Simulation summary

| Compound | Space group | Theory | Shear modulus μ [GPa] | Elastic modulus [GPa] | Transverse contraction ratio | ρ [g/cc] | Bulk modulus (K) [GPa] | Universal anisotropic index |
|---|---|---|---|---|---|---|---|---|
| tetragonal BeZnSi2P4 | I-4, no. 82 | r²SCAN | 67.3 | 164 | 0.22 | 2.97 | 96.6 | 0.36 |
| triclinic Y2(SeO3)3 | P-1, no. 2 | r²SCAN | 25.3 | 64.4 | 0.27 | 4.33 | 43.9 | 2.4 |